First-principles data

r²SCAN run on ZrSe2 [R3m], on the lattice of MoSe2 finished: density of states within about 0.2 eV of the Fermi energy = 0.283 states/eV per atom, mean carrier speed at the Fermi energy = 2.668 10⁵ m/s
HSE03+SOC run on cubic perovskite BaNbO3 [Pm-3m] finished: density of states within about 0.2 eV of the Fermi energy = 0.213 states/eV per atom
PBEsol run on MgHfAu4Zn2 [P4/mmm] finished: density of states within about 0.2 eV of the Fermi energy = 0.371 states/eV per atom, G_Hill = 26.60 GPa, VRH Young's modulus = 74.63 GPa, elastic tensor component C11 = 176.6 GPa, elastic tensor component C12 = 86.77 GPa, elastic tensor component C13 = 120.8 GPa
r2SCAN+rVV10 run on RuCu3Al2 [Cmmm], at the lattice parameters of NiCu3Al2 finished: density of states within about 0.2 eV of the Fermi energy = 0.450 states/eV per atom